Q: What does r²SCAN give for orthorhombic La3BiO4Cl4 [Amm2]?
A: The enthalpy of formation is -2.99 eV atom⁻¹.

Task: estimate the r²SCAN result for rhombohedral Ca5Al9 [R-3m].
Answer: enthalpy of formation -0.34 eV atom⁻¹

Q: What does r2SCAN+rVV10 give for orthorhombic FrNaHgSe2 [Cmme]?
A: The enthalpy of formation is -0.98 eV atom⁻¹.

Task: estimate the r2SCAN+rVV10 result for monoclinic Rb2SrCdBr6 [P21/c].
Answer: enthalpy of formation -1.84 eV atom⁻¹

Q: What does r²SCAN give for NaAlAs2O7 [P21/c]?
A: The enthalpy of formation is -1.96 eV atom⁻¹.

Q: What does r2SCAN+rVV10 give for monoclinic K2PuS3 [C2/m]?
A: The enthalpy of formation is -1.73 eV atom⁻¹.

Task: estimate the r²SCAN result for monoclinic PbCr4S8 [C2/m].
Answer: enthalpy of formation -0.86 eV atom⁻¹

Task: estimate the r²SCAN result for MgPtAuZn [F-43m].
Answer: enthalpy of formation -0.56 eV atom⁻¹

Task: estimate the r²SCAN result for Y6NiRu5 [Immm].
Answer: enthalpy of formation -0.32 eV atom⁻¹

Q: What does r²SCAN give for hexagonal Ti10Sn3Bi3 [P-62m]?
A: The enthalpy of formation is -0.28 eV atom⁻¹.

Q: What does r2SCAN+rVV10 give for triclinic C26H32F2S2 [P-1]?
A: The enthalpy of formation is -0.15 eV atom⁻¹.

Task: estimate the r2SCAN+rVV10 result for orthorhombic Sr4As3 [Pbam].
Answer: enthalpy of formation -1.37 eV atom⁻¹

Task: estimate the r2SCAN+rVV10 result for C5H4N2O5Pb [P21/c].
Answer: enthalpy of formation -0.76 eV atom⁻¹

Q: What does r²SCAN give for monoclinic Sc6PTe3Se2 [C2/m]?
A: The enthalpy of formation is -1.59 eV atom⁻¹.

Q: What does r2SCAN+rVV10 give for monoclinic HoErNCl3 [C2/m]?
A: The enthalpy of formation is -2.55 eV atom⁻¹.

Task: estimate the r²SCAN result for Ca2AlRuO6 [P4/mmm].
Answer: enthalpy of formation -2.54 eV atom⁻¹